Task: estimate the r²SCAN result for CsKNa2Te2 (I-4m2).
Answer: hole eff. mass (directional harmonic avg.) 1.077 m0 and relative energy vs. P4mm ordering -4.511 meV atom⁻¹

Task: estimate the DFT-LDA result for C2Cl4N3P (Cmcm) (at 1 GPa).
Answer: calculated band gap 3.01 eV

Q: What does r²SCAN give for wurtzite-stannite Cu2ZnSiSe4?
A: The mean atomic volume is 21.1 Å³ per atom.

Q: What does HSE give for La3Ga (P4/mmm) (remark: doubtful: it relaxed to a cell whose proportions differ from the given one's by over 8%; without LO-TO splitting)?
A: The highest optical phonon frequency at Γ is 126 cm⁻¹.

Task: estimate the HSE result for Cu3NbSe4 (I-42m).
Answer: mean atomic volume 22.2 Å³ per atom

Task: estimate the MACE-MPA-0 (machine-learned potential) result for Ba3IrO6 (C2/m) (+2.4% biaxial strain in the (010) plane).
Answer: mean atomic volume 18.0 Å³ per atom

Task: estimate the r²SCAN+rVV10 result for HfSTe (P2/m).
Answer: formation enthalpy -1.41 eV/atom

Task: estimate the EAM (force field) result for Co2Pt2Cu3 (I4mm).
Answer: B_0 156 GPa

Task: estimate the HSE result for Ba2PtCuSb2 (P-6m2) (remark: without LO-TO splitting).
Answer: highest optical phonon frequency at Γ 178 cm⁻¹

Q: What does PET-MAD-S 1.6 (machine-learned potential) give for SrPb3Po4 (Pm-3m)?
A: The Voigt–Reuss–Hill shear modulus is 10.09 GPa, the Young's modulus E in the Hill approximation is 27.76 GPa, the single-crystal elastic constant C11 is 96.19 GPa, the single-crystal elastic constant C12 is 7.54 GPa, the single-crystal elastic constant C44 is 1.09 GPa and the Poisson's ratio (Hill) is 0.375.

Q: What does GGA-PBEsol give for Y3FeIn5 (P-62m) (remark: not the ground state)?
A: The calculated band gap is 0.00 eV.

Task: estimate the GGA-PBEsol result for Sr3Ga2O6 (I4/mmm).
Answer: hole eff. mass (directional harmonic avg.) 1.074 m0

Q: What does HSE give for Hf4Zn2Cd5 (P2/m)?
A: The near-Fermi-level density of states (DOS, window half-width ≈ 0.4 eV) is 0.604 states/eV per atom.

Q: What does PET-OMAD-S (machine-learned potential) give for Ca2PdCuP2 (P-6m2)?
A: The minimum optical phonon frequency ω_min at the Γ point (imaginary modes negative) is 82.42 cm⁻¹.

Task: estimate the GGA-PBEsol result for Co4Au5 (I4/mmm).
Answer: mean atomic volume 14.4 Å³ per atom

Task: estimate the GGA-PBEsol result for CsKMgPb (Ama2).
Answer: formation enthalpy -0.13 eV/atom